crystal	case	method	remark	Al 2p3/2 core-level shift with respect to the substrate line [eV]
clean α-Al₂O₃(0001)	surface Al atom (bonded to 3 O, and to F of the adsorbate; 0.7 Å above the adsorbate-free surface's top heavy atom) beside reacted NF3 (split into NO (with O from the slab, with no bond to the surface) and 3 × F (on Al)), at a coverage of 0.73/nm²	PBEsol ΔSCF on r²SCAN+rVV10 geometries	its lab check passed, but had no case like this; other products may be lower	0.31